Simulation summary

GGA-PBEsol gives the MnFeSi$_{2}$ (100) surface in P2$_{1}$ (8.9 Å thick) a nearest-neighbor distance averaged over all atoms of 2.285 angstrom, a slab thickness between the outermost nuclei of 7.519 angstrom and a minimum distance between any two atoms of 2.262 angstrom.
r²SCAN predicts that the AgSnBi (100) surface in I4mm (6.7 Å thick) has a workfunction of 4.1 eV.